HSE06 predicts that a vacancy of Al in alpha-Al2O3 (R-3c) (charge +1, spin 1, about C1 symmetry, nucleus: O with 4 Al at 1.86 to 1.99 Å, 2.3 Å from the atom with the most spin) (remark: the state is in doubt) has a principal component of A(¹⁷O) with the smallest absolute value of -2.89 MHz, an intermediate-magnitude principal value of the ¹⁷O hyperfine tensor of -2.97 MHz, an oxygen-17 hyperfine interaction tensor eigenvalue farthest from zero of -35.4 MHz and a core-polarization contribution to the ¹⁷O isotropic hyperfine coupling constant of 8.80 MHz.